First-principles data

We ran an optimally tuned hybrid (PBE-based) on tetragonal Cd1 Ge1 Te4 Tl2 (I-42m, No. 121) and found that its tuned short-range Fock exchange fraction α is 25.5 % and its Wannier function spread (tuning orbital) is 5.07 Å².